SrCaNi$_{2}$Al$_{6}$ intermetallic (space group Amm2) was studied in DFT-PBEsol, where its calculated E$_{gap}$ equals 0.00 eV.